{"compound": "amorphous Sb22Ge10Se68", "method": "r2SCAN+rVV10", "remark": "a learned potential made the glass", "ρ [g cm⁻³]": 4.732, "Young's modulus (Y) [GPa]": 16.8, "mean coordination": 2.48, "average bond length d_avg [angstrom]": 2.524, "per-atom formation energy [eV per atom]": -0.150}
{"compound": "amorphous Si46S54", "method": "r2SCAN with HSE06's shift", "remark": "a learned potential made the glass", "n at 1550 nm": 2.151}
{"compound": "amorphous aluminum hafnium lutetium titanium oxide (Hf/(Al+Hf+Lu+Ti) = 0.23, Lu/(Al+Hf+Lu+Ti) = 0.23, Ti/(Al+Hf+Lu+Ti) = 0.19)", "method": "r2SCAN+rVV10", "remark": "a learned potential made the glass", "ρ [g cm⁻³]": 6.371, "Young's modulus (Y) [GPa]": 126, "average cation coordination number": 5.47, "average bond length d_avg [angstrom]": 2.021, "per-atom formation energy [eV per atom]": -3.48}
{"compound": "amorphous Ge28As27S45", "method": "a learned potential", "ρ [g cm⁻³]": 3.451, "number of atoms per unit volume [atoms/nm³]": 37.79, "mean coordination number ⟨r⟩": 2.809}
{"compound": "amorphous aluminum lanthanum hafnium oxide (La/(Al+La+Hf) = 0.21, Hf/(Al+La+Hf) = 0.15)", "method": "r2SCAN+rVV10", "remark": "a learned potential made the glass", "ρ [g cm⁻³]": 5.165, "Young's modulus (Y) [GPa]": 130, "average cation coordination number": 5.40, "average bond length d_avg [angstrom]": 2.062, "per-atom formation energy [eV per atom]": -3.44}
{"compound": "amorphous Sn61Ga32Ge7 oxide", "method": "r2SCAN with HSE06's shift", "remark": "a learned potential made the glass", "n at 633 nm": 2.017}
{"compound": "amorphous Al44Hf24Si21Zr11 oxynitride with 30% N", "method": "r2SCAN+rVV10", "remark": "a learned potential made the glass", "ρ [g cm⁻³]": 5.234, "Young's modulus (Y) [GPa]": 160, "average cation coordination number": 4.91, "average bond length d_avg [angstrom]": 1.942, "per-atom formation energy [eV per atom]": -2.70}
{"compound": "amorphous yttrium zirconium niobium oxide (Zr/(Y+Zr+Nb) = 0.26, Nb/(Y+Zr+Nb) = 0.08)", "method": "r2SCAN+rVV10", "remark": "a learned potential made the glass", "ρ [g cm⁻³]": 5.282, "Young's modulus (Y) [GPa]": 120, "average cation coordination number": 6.42, "average bond length d_avg [angstrom]": 2.233, "per-atom formation energy [eV per atom]": -3.72}
{"compound": "amorphous SiAlZrON (14.9 at.% Si, 14.5 at.% Al, 9.8 at.% Zr, 40.8 at.% O and 20.1 at.% N)", "method": "r2SCAN with HSE06's shift", "remark": "a learned potential made the glass", "theoretical band gap energy by the Tauc method [eV]": 4.03, "n at 633 nm": 1.954}
{"compound": "amorphous zirconium silicon hafnium oxide (Zr0.54Si0.35Hf0.11O2)", "method": "r2SCAN meta-GGA", "remark": "a learned potential made the glass", "static dielectric constant": 14.9}
{"compound": "amorphous Ge–Se–S (31 at.% Ge, 48 at.% Se and 21 at.% S)", "method": "r2SCAN with HSE06's shift", "remark": "a learned potential made the glass", "n at 1550 nm": 2.338}
{"compound": "amorphous Al42Hf27Nb20Si11 oxide", "method": "r2SCAN meta-GGA", "remark": "a learned potential made the glass", "static dielectric constant": 13.0}
{"compound": "amorphous Hf95Nb5 oxide", "method": "r2SCAN meta-GGA", "remark": "a learned potential made the glass", "static dielectric constant": 19.1}
{"compound": "amorphous SiBZrON (23 at.% Si, 9.4 at.% B, 5.3 at.% Zr, 45.5 at.% O and 16.8 at.% N)", "method": "r2SCAN with HSE06's shift", "remark": "a learned potential made the glass", "theoretical band gap energy by the Tauc method [eV]": 4.42, "n at 633 nm": 1.716}
{"compound": "amorphous Mo72Ti16Nb12", "method": "r2SCAN meta-GGA", "remark": "a learned potential made the glass", "ρ [g cm⁻³]": 8.853, "mean coordination": 13.0, "average bond length d_avg [angstrom]": 2.909, "per-atom formation energy [eV per atom]": 0.224}
{"compound": "amorphous indium tin zinc tungsten oxide (Sn/(In+Sn+Zn+W) = 0.23, Zn/(In+Sn+Zn+W) = 0.23, W/(In+Sn+Zn+W) = 0.14)", "method": "r2SCAN+rVV10", "remark": "a learned potential made the glass", "ρ [g cm⁻³]": 6.541, "Young's modulus (Y) [GPa]": 91.3, "average cation coordination number": 5.36, "average bond length d_avg [angstrom]": 2.067, "per-atom formation energy [eV per atom]": -1.83}
{"compound": "amorphous SiCN (atomic ratio Si:C:N = 57:7:36, 2.691 g/cm3)", "method": "r2SCAN+rVV10", "remark": "a learned potential made the glass", "Young's modulus (Y) [GPa]": 196, "average bond length d_avg [angstrom]": 1.936, "per-atom formation energy [eV per atom]": -0.498, "pressure [GPa]": -3.7}
{"compound": "amorphous hafnium tantalum barium oxide (Ta/(Hf+Ta+Ba) = 0.31, Ba/(Hf+Ta+Ba) = 0.08)", "method": "r2SCAN meta-GGA", "remark": "a learned potential made the glass", "static dielectric constant": 17.2}
{"compound": "amorphous B48Si37Ge15 oxide", "method": "r2SCAN meta-GGA", "remark": "a learned potential made the glass", "static dielectric constant": 3.85}
{"compound": "amorphous ZrMgON (23.6 at.% Zr, 20.9 at.% Mg, 29.9 at.% O and 25.5 at.% N)", "method": "r2SCAN meta-GGA", "remark": "a learned potential made the glass", "static dielectric constant": 20.8}
{"compound": "amorphous As–Sb–Se (50 at.% As, 14 at.% Sb and 36 at.% Se)", "method": "r2SCAN with HSE06's shift", "remark": "a learned potential made the glass; this method failed a lab check: Tauc gap, between like materials", "theoretical band gap energy by the Tauc method [eV]": 1.10}
{"compound": "amorphous As–Se (15 at.% As and 85 at.% Se)", "method": "r2SCAN+rVV10", "remark": "a learned potential made the glass", "ρ [g cm⁻³]": 4.246, "Young's modulus (Y) [GPa]": 12.0, "mean coordination": 2.16, "average bond length d_avg [angstrom]": 2.385, "per-atom formation energy [eV per atom]": 0.0507}
{"compound": "amorphous In–Ge–Sb–Te (15 at.% In, 23 at.% Ge, 24 at.% Sb and 38 at.% Te)", "method": "r2SCAN with HSE06's shift", "remark": "a learned potential made the glass", "n at 1550 nm": 5.128}
{"compound": "amorphous Ge30Te70", "method": "r2SCAN with HSE06's shift", "remark": "a learned potential made the glass; this method failed a lab check: Tauc gap, between like materials", "theoretical band gap energy by the Tauc method [eV]": 0.578}
{"compound": "amorphous titanium tantalum oxide (Ta/(Ti+Ta) = 0.13)", "method": "r2SCAN+rVV10", "remark": "a learned potential made the glass", "ρ [g cm⁻³]": 4.601, "Young's modulus (Y) [GPa]": 120, "average cation coordination number": 5.68, "average bond length d_avg [angstrom]": 1.944, "per-atom formation energy [eV per atom]": -3.25}
{"compound": "amorphous Si-Zr-O (cation ratio Si:Zr = 80:20)", "method": "r2SCAN meta-GGA", "remark": "a learned potential made the glass", "static dielectric constant": 5.35}
{"compound": "amorphous Si–Te (38 at.% Si and 62 at.% Te)", "method": "r2SCAN+rVV10", "remark": "a learned potential made the glass", "ρ [g cm⁻³]": 4.278, "Young's modulus (Y) [GPa]": 18.6, "mean coordination": 2.77, "average bond length d_avg [angstrom]": 2.519, "per-atom formation energy [eV per atom]": 0.0179}
{"compound": "amorphous AlSiON (24.7 at.% Al, 17.2 at.% Si, 31.4 at.% O and 26.7 at.% N)", "method": "r2SCAN with HSE06's shift", "remark": "a learned potential made the glass", "theoretical band gap energy by the Tauc method [eV]": 4.88, "n at 633 nm": 1.835}
{"compound": "amorphous Si0.623B0.377:H (23 at.% H, 2.258 g/cm3)", "method": "r2SCAN+rVV10", "remark": "a learned potential made the glass", "Young's modulus (Y) [GPa]": 119, "mean coordination": 4.72, "average bond length d_avg [angstrom]": 2.086, "per-atom formation energy [eV per atom]": 0.192, "pressure [GPa]": 4.3}
{"compound": "amorphous Ti50Hf33Al17 oxide", "method": "r2SCAN+rVV10", "remark": "a learned potential made the glass", "ρ [g cm⁻³]": 5.915, "Young's modulus (Y) [GPa]": 146, "average cation coordination number": 5.84, "average bond length d_avg [angstrom]": 1.991, "per-atom formation energy [eV per atom]": -3.42}
{"compound": "amorphous Si78Mg22 oxide", "method": "r2SCAN meta-GGA", "remark": "a learned potential made the glass", "static dielectric constant": 4.68}
{"compound": "amorphous Fe–B–P (59 at.% Fe, 16 at.% B and 25 at.% P)", "method": "r2SCAN meta-GGA", "remark": "a learned potential made the glass", "ρ [g cm⁻³]": 6.424, "mean coordination": 10.7, "average bond length d_avg [angstrom]": 2.429, "per-atom formation energy [eV per atom]": -0.0958}